CdHgMg4S4Se2 (Pm) | PET-OMAD-S (machine-learned potential) | formation energy -1.0 eV per atom
PuIn (P4/mmm, No. 123) | PET-OMat-S (machine-learned potential) | formation energy -0.3 eV per atom
VGa4 (Im-3m) | MACE-MPA-0 (machine-learned potential) | formation energy -0.1 eV per atom
Cu2Zn3HgB2Se8 (C2, No. 5) | r2SCAN | formation energy -0.4 eV per atom
LaScPd5PtSi (Cm) | SevenNet-l3i5 (machine-learned potential) | formation energy -0.9 eV per atom
Ta6Nb6Pd3Pt (R3, No. 146) | MACE-MPA-0 (machine-learned potential) | formation energy -0.2 eV per atom
CaLa3In8 (R3m, No. 160) | r2SCAN | formation energy -0.6 eV per atom
Cd3Zn3Te2S2Se2 (Cm, No. 8) | PET-OMat-S (machine-learned potential) | formation energy -0.6 eV per atom
Mg2Ag2In (P4/mbm, No. 127) | r²SCAN+SOC | formation energy -0.2 eV per atom
Cu2TiF6 (P-31m) | MS1 | formation energy -2.3 eV per atom
Al4PAs2Sb (I-4) | PBEsol | formation energy -0.4 eV per atom
Ba2SeTe (R-3m, No. 166) | vdW-DF3-opt2 (remark: doubtful: it includes the strain energy of another functional's geometry) | formation energy -2.0 eV per atom
MoOICl3 (P1) | LDA | formation energy -1.5 eV per atom
InGaSe3 (P21/m, No. 11) | rVV10 | formation energy -0.4 eV per atom
SrIrIn2 (Cmcm, No. 63) | LDA (remark: doubtful: it includes the strain energy of another functional's geometry) | formation energy -0.4 eV per atom
SrAuP (Immm, No. 71) | PBEsol | formation energy -0.9 eV per atom
Zr3Hf2TiGe2P (Amm2, No. 38) | PET-OMAD-S (machine-learned potential) | formation energy -0.9 eV per atom
Hf4S (P2/c, No. 13) | HSE06 (remark: doubtful: it includes the strain energy of another functional's geometry) | formation energy -0.6 eV per atom
DyAl (Pm-3m, No. 221) | BEEF-vdW | formation energy -0.3 eV per atom
LaNiSb (P63/mmc, No. 194) | MACE-MPA-0 (machine-learned potential) | formation energy -0.9 eV per atom
YNbSi (P4/nmm, No. 129) | OFR2 (remark: doubtful: it includes the strain energy of another functional's geometry) | formation energy -0.7 eV per atom
RbBaHgBi (F-43m, No. 216) | MS-PBEl (remark: doubtful: it includes the strain energy of another functional's geometry) | formation energy -0.6 eV per atom
CaNb2O6 (C2/m) | LDA (remark: doubtful: it includes the strain energy of another functional's geometry) | formation energy -3.2 eV per atom [lab value: CaNb2O6 (Pbcn): formation enthalpy = -2675.2 kJ/mol (298 K)]
RbLiSnBr3Cl3 (P1, No. 1) | WC (remark: doubtful: it includes the strain energy of another functional's geometry) | formation energy -1.4 eV per atom
La3YNi4O10 (Pm, No. 6) | PBEsol | formation energy -2.4 eV per atom
Hf10Zn4AlGa (Cmmm) | r²SCAN+rVV10 | formation energy -0.2 eV per atom
Ir2AgPt3Ni2Al8 (Amm2, No. 38) | vdW-DF2 (remark: doubtful: it includes the strain energy of another functional's geometry) | formation energy -0.6 eV per atom
PtIn5 (P21/m, No. 11) | PBEsol | formation energy -0.2 eV per atom
ScGe2BiTe5 (R3m, No. 160) | MS-PBEl (remark: doubtful: it includes the strain energy of another functional's geometry) | formation energy -0.4 eV per atom
In6GaBi (P4/mmm, No. 123) | PBEsol+D3 (remark: doubtful: it includes the strain energy of another functional's geometry) | formation energy 0.0 eV per atom
La2Sc2BiSb (I4mm, No. 107) | AM05 | formation energy -0.8 eV per atom
CrB-type YGe | mBEEF (remark: doubtful: it includes the strain energy of another functional's geometry) | formation energy -0.9 eV per atom